{"compound": "monoclinic HfO₂", "space_group": "P2₁/c", "system": "Y on the Hf site, total spin moment of 2 μB in the +1 charge state and 1 μB in the 0 charge state", "method": "HISS", "remark": "the same atoms are lower as another defect", "mass-weighted displacement ΔQ between the charge states (+1/0) [amu^½ Å]": 3.70, "largest displacement of an atom between the charge states (+1/0) [Å]": 0.18}